Calculated properties

Q: What does r2SCAN give for SrLa2RuO6 (No. 148)?
A: The largest spin moment on one atom is 1.347 μB.

Q: What does PBEsol+SOC give for K2FeO6I (No. 225) (remark: not the ground state)?
A: The largest spin moment on one atom is 3.891 μB and the largest orbital moment on one atom, in size is 0.024 μB.

Q: What does HISS give for the (11-20) surface of hexagonal perovskite RbCoCl3 (P63/mmc) (6.9 Å film)?
A: The largest spin moment on one atom is 2.740 μB.

Task: estimate the HSE06 result for a neutral Se vacancy (site 1 of 3) in a sheet of ordered Hf0.75Ti0.25S1.25Se0.75 (36-site supercell).
Answer: largest spin moment on one atom 0.709 μB

Q: What does HSE12s give for YCu2O4 (No. 15)?
A: The largest spin moment on one atom is 0.787 μB.

Q: What does r²SCAN+rVV10 give for Cd26FeS27 (No. 225) (remark: doubtful: the moment doesn't fit the electron count, so bands are partly filled on this k-mesh)?
A: The largest spin moment on one atom is 3.854 μB.

Task: estimate the HSE06 result for Ru substituting for Ti in LiNbO3-type MgTiO3 (No. 161) (1/8 substitution) (remark: doubtful: differences from other cells or methods may come from unequal k-meshes, smearings or other settings).
Answer: largest spin moment on one atom 1.577 μB

Q: What does LDA give for P substituting for S (site 2 of 2) in KHS (No. 26) (1/8 substitution) (remark: doubtful: differences from other cells or methods may come from unequal k-meshes, smearings or other settings)?
A: The largest spin moment on one atom is 0.345 μB.